Simulation summary

S3Sr (P-42_1m); HSE06; energy of formation -1.09 eV/atom
C4Cl4S3 (P-1), at 1 GPa; HSE06+D3; longest distance from Cl to its first shell of neighbours 2.032 Å; change in volume -10.20 %